Within r²SCAN, GeSi2As4 (space group I-42m) is found to have an average Bader charge of Ge of 0.43 e, an average Bader charge of Si of 0.99 e and an average Bader charge of As of -0.60 e.
Ca2Ni4ZnAs3 (space group P-4m2) was studied in r²SCAN, where its average Bader charge of Ca equals 1.40 e, its average Bader charge of Ni equals -0.20 e, its average Bader charge of Zn equals 0.14 e and its average Bader charge of As equals -0.71 e.
Within r2SCAN+rVV10, KTlAgCl4 (space group Cmcm) is found to have an average Bader charge of K of 0.88 e, an average Bader charge of Tl of 0.79 e, an average Bader charge of Ag of 0.83 e and an average Bader charge of Cl of -0.62 e.
Within r2SCAN+rVV10, La3GaSb (space group P21/m) is found to have an average Bader charge of La of 1.04 e, an average Bader charge of Ga of -1.31 e and an average Bader charge of Sb of -1.80 e.
Within r²SCAN, Heusler Ru2MnGa (space group Fm-3m) is found to have an average Bader charge of Ru of -0.58 e, an average Bader charge of Mn of 0.75 e and an average Bader charge of Ga of 0.41 e.
Cs2ReBr2Cl4 (space group I4/mmm) was studied in r2SCAN+rVV10, where its average Bader charge of Cs equals 0.87 e, its average Bader charge of Re equals 1.71 e, its average Bader charge of Br equals -0.52 e and its average Bader charge of Cl equals -0.60 e.
Within r²SCAN, Nb3Ru5B2 (space group P4/mbm) is found to have an average Bader charge of Nb of 1.31 e, an average Bader charge of Ru of -0.68 e and an average Bader charge of B of -0.27 e.
Ru2GaSn (space group P4/mmm) was studied in r²SCAN, where its average Bader charge of Ru equals -0.64 e, its average Bader charge of Ga equals 0.55 e and its average Bader charge of Sn equals 0.72 e.